{"formula": "tetragonal Fe2ZnTe4", "sg": "I-4, no. 82", "xc": "r²SCAN+rVV10", "net magnetic moment [μB/atom]": 0.0}
{"formula": "tetragonal Os5Mo2Th3", "sg": "P4/mmm, no. 123", "xc": "r2SCAN", "net magnetic moment [μB/atom]": 0.0}
{"formula": "orthorhombic CoMn5Ge2", "sg": "Amm2, no. 38", "xc": "r2SCAN", "net magnetic moment [μB/atom]": 1.5}
{"formula": "monoclinic Sc2Te2Se", "sg": "C2/m, no. 12", "xc": "r²SCAN+rVV10", "net magnetic moment [μB/atom]": 0.0}